## Ge3Si11 (space group Imm2), +3% uniaxial strain along [100], other dimensions held
GFN1-xTB (tight binding) results
remark: doubtful: the gap is so narrow that the bands may be inverted
hole conductivity effective mass (directional harmonic mean): 0.285 m_e

## ZnSn7O8 (space group Cm), +1% [100] uniaxial strain
rev-vdW-DF2 results
hole conductivity effective mass (directional harmonic mean): 2.382 m_e
total energy per atom referenced to zero strain: 0.030 meV atom⁻¹
uniaxial stress (tension positive): 0.179 GPa

## LaCuOS (space group P4/nmm)
PBEsol results
hole conductivity effective mass (directional harmonic mean): 0.721 m_e

## Nb2TaAsO10 (space group Pm), [010] axis strained by -3%, remaining dimensions unchanged
SCAN results
hole conductivity effective mass (directional harmonic mean): 1.703 m_e